amorphous InGaZnO4 (cooled at 270 K/ps), O atom (bonded to 2 In, 1 Ga and 1 Zn; 2.65 Å from the defect) at interstitial H (charge +1; as a hydroxyl; nearest metals Ga at 2.4 Å, In at 2.6 Å, In at 2.8 Å, Zn at 2.9 Å and Ga at 3.1 Å) / HSE06 on r2SCAN geometries (remark: such values missed their lab check; a learned potential made the glass) / ¹⁷O C_Q 3.16 MHz